{"formula": "BeMg₃S₄", "sg": "I4̄2m, #121", "xc": "hybrid DFT (HSE06)", "remark": "doubtful: it includes the strain energy of another functional's geometry", "formation energy per atom [eV per atom]": -1.41}
{"formula": "KScSiSe2S2", "sg": "P21", "case": "on the lattice of KYSiSe2S2", "xc": "hybrid DFT (HSE06)", "remark": "doubtful", "average electron effective mass [m₀]": 2.61}